Calculated properties

| Formula | Space group | Method | Magnetic moment per atom [Bohr magnetons per atom] |
|---|---|---|---|
| cubic Al$_{7}$Ni$_{3}$ | No. 229 | r²SCAN | 0.00 |
| MgAlBO4 | Pnma | r²SCAN | 0.00 |